Simulation summary

crystal; symmetry; case; theory; result
monoclinic Co3Ni2Si10; C2/m; under +1.5% shear between [010] and [001]; r2SCAN; electronic density of states near the Fermi level (within about 0.4 eV) 0.193 states/eV per atom
orthorhombic Ag2ClBr; Imma; -; PET-MAD-S 1.6 (machine-learned potential); heat of formation -0.6 eV per atom